Simulation summary

Within r²SCAN+rVV10, monolayer MoSSe (Se side down) on Al(110) is found to have a vacuum level (VL) shift due to the added sheet of 0.943 eV.
monolayer α-In2Se3 (octahedral In down) on Al(111) was studied in r²SCAN+rVV10, where its vacuum level (VL) shift due to the added sheet equals -0.177 eV.
Within r²SCAN+rVV10, Mg (10-10)/MoS2 monolayer is found to have a vacuum level (VL) shift due to the added sheet of 0.967 eV.
Within r²SCAN+rVV10, Rh (110)/SnS monolayer (remark: the sheet didn't stay whole) is found to have a vacuum level (VL) shift due to the added sheet of -0.500 eV.
Ga (010)/GaS monolayer was studied in r²SCAN+rVV10, where its vacuum level (VL) shift due to the added sheet equals -0.064 eV.
Within r²SCAN+rVV10, Pd (110)/PtTe2 monolayer is found to have a vacuum level (VL) shift due to the added sheet of -0.151 eV.
1T-TaSe2/SnSe monolayer was studied in r²SCAN+rVV10, where its vacuum level (VL) shift due to the added sheet equals -0.345 eV.
Within r²SCAN+rVV10, monolayer PtTe2 on Ir(110) is found to have a vacuum level (VL) shift due to the added sheet of -0.355 eV.